First-principles data

A Ni(Hf) center in zircon-type HfSiO4 (charge -2, spin 1, about C2v symmetry, nucleus: Ni with 6 O at 2.07 to 2.20 Å, part of the defect and with the most spin) was studied in HSE (remark: not checked against measurements), where its CQ(⁶¹Ni) equals -13.9 MHz and its EFG asymmetry (Vxx − Vyy)/Vzz equals 0.38. B(Si)–Ni(i) in diamond cubic Si (charge 0, spin 1/2, about Cs symmetry, nucleus: Ni with 1 B at 2.10 Å and 7 Si at 2.44 to 2.77 Å, part of the defect and with the most spin) was studied in r2SCAN on HSE06 geometries (remark: not checked against measurements; another electronic state than HSE06's), where its CQ(⁶¹Ni) equals 6.91 MHz.